rev-vdW-DF2 gives Si3H8 adsorbed on Si-terminated CoSi2(111) carrying 4.0 preadsorbed C5H5 per nm² (1.49 nm² cell) (remark: the layer has a lower arrangement that the search missed) a max. Si-H bond length (adsorbate) of 1.50 Å and a longest Si–Si bond in the adsorbed species of 2.36 Å. rev-vdW-DF2 predicts that SiH3N(CH3)2(ads) on NbSi2(10-12) (Si-term., 3.9 CH3O/nm² preadsorbed) (1.53 nm² cell) (remark: an adsorbed state may be short-lived) has a max. Si-H bond length (adsorbate) of 1.90 Å.